Calculated properties

Calculations on diindium trioxide (In2O3) (P-4m2) with GGA-PBEsol yield an E − E(Ia-3) of 355.7 meV per atom.
Calculations on hexagonal gadolinium sesquioxide with rigid-ion Morse (force field) yield an E − E(Ia-3) of 116.3 meV per atom.
With r²SCAN, we obtain for B-type yttrium sesquioxide (remark: doubtful: it includes the strain energy of another functional's geometry) an E − E(Ia-3) of 33.93 meV per atom.
With MACE-MPA-0 (machine-learned potential), we obtain for A-type lanthanum sesquioxide an E − E(Ia-3) of 26.21 meV per atom.